| Crystal | Symmetry | System | Functional | Remark | Result |
|---|---|---|---|---|---|
| amorphous In-Ga-Zn oxide (In:Ga:Zn = 10:1:1) | - | O atom (bonded to 2 In and 2 Zn at 1.92 to 2.24 Å), defect-free, quenched sample 6 | HSE06 on r²SCAN geometries | such values missed their lab check; a learned potential made the glass | NQCC C_Q for ¹⁷O 1.59 MHz |
| reaction MoCp(CO)2(NO)* → MoCp(CO)(NO)* + CO* on Mo(321) precovered with 6.6 CO per nm² | - | slab cell with a surface area of 1.67 nm² | optB88-vdW//rev-vdW-DF2 | the same calculation in rev-vdW-DF2 missed its lab check on clean surfaces' barriers; the saddle has no imaginary mode on a rigid slab | barrier height from the adsorbed reactant to the transition state 0.36 eV; E_a,app (from the gas-phase reactant) -4.38 eV; ΔE_TS relative to the clean surface (gas-phase reference for both) 1.20 eV |
| hydroxylated α-cristobalite SiO₂(101) (single silanols, 4.9 OH/nm²) | - | band of the Si-O stretch of O bonded to Si and Zn (one mode per cell) at the reacting site after the step Zn-O-H* + HfCl4 → Zn-O-HfCl3* + HCl (earlier: ZnMe2 binds at O-H and loses Me as CH4, then H2O replaces the grafted group's Me with OH, releasing CH4), 1.6 nm² per periodic cell | PBEsol | not checked against measurements; the product may have lower forms | infrared band strength per cell for out-of-plane polarisation 140 km/mol |
| monoclinic HfO₂ | No. 14 | La replacing Hf paired with La replacing Hf, charge -1, spin 1/2, about C1 symmetry, nucleus: O with 2 Hf at 2.08 to 2.12 Å and 2 La at 2.38 to 2.39 Å, 2.52 Å from the atom with the most spin | r²SCAN on HSE06 geometries | this charge is never the stable one; in a test radical the isotropic part was over 25% off the all-electron value | ¹⁷O isotropic hyperfine coupling constant -8.73 MHz; anisotropic ¹⁷O hyperfine coupling constant b (A∥ = a + 2b) -9.78 MHz |